EAM (force field) predicts that WPd12 (Im-3) (remark: without LO-TO splitting) has a highest zone-center phonon frequency of 207 cm⁻¹.
PBEsol gives Sc4Zr5 (I4/mmm) (remark: without LO-TO splitting) a highest zone-center phonon frequency of 212 cm⁻¹.
MACE-MPA-0 (machine-learned potential) gives La3Ag4Sn2Ge2 (C2/m) (remark: without LO-TO splitting) a highest zone-center phonon frequency of 197 cm⁻¹.
PBEsol predicts that Ge3Si2C (P3m1) (remark: without LO-TO splitting) has a highest zone-center phonon frequency of 639 cm⁻¹.
Stillinger-Weber (force field) predicts that Hg5S2Se2Te (I-4m2) (remark: without LO-TO splitting) has a highest zone-center phonon frequency of 339 cm⁻¹.
PBEsol predicts that Sc2AuAl3 (P63/mmc) (remark: without LO-TO splitting) has a highest zone-center phonon frequency of 449 cm⁻¹.
PET-OMAD-S (machine-learned potential) gives La2CuSi (R3m) (remark: doubtful: it relaxed to a cell whose proportions differ from the given one's by over 8%; without LO-TO splitting) a highest zone-center phonon frequency of 297 cm⁻¹.
PBEsol predicts that Ti2TaNi2Al5 (P4/mbm) (remark: without LO-TO splitting) has a highest zone-center phonon frequency of 471 cm⁻¹.
rVV10 gives SnGeO3 (P21/c) (remark: without LO-TO splitting) a highest zone-center phonon frequency of 724 cm⁻¹.
PBEsol predicts that Li2HgSiSe4 (I-42m) (remark: without LO-TO splitting) has a highest zone-center phonon frequency of 434 cm⁻¹.
PBEsol predicts that double perovskite Ca2AlTaO6 (remark: without LO-TO splitting) has a highest zone-center phonon frequency of 831 cm⁻¹.
SevenNet-0 (machine-learned potential) gives MnCo5 (P4/mmm) (remark: without LO-TO splitting) a highest zone-center phonon frequency of 316 cm⁻¹.
PBEsol gives BaAu2SnSb (I-4m2) (remark: without LO-TO splitting) a highest zone-center phonon frequency of 130 cm⁻¹.
PBEsol predicts that Ta3TiVC5 (I4mm) (remark: without LO-TO splitting) has a highest zone-center phonon frequency of 757 cm⁻¹.
PBEsol gives Ti4MoIr3 (I4/mmm) (remark: without LO-TO splitting) a highest zone-center phonon frequency of 346 cm⁻¹.
MACE-MPA-0 (machine-learned potential) gives CaRhIrSn2 (P4/nmm) (remark: without LO-TO splitting) a highest zone-center phonon frequency of 198 cm⁻¹.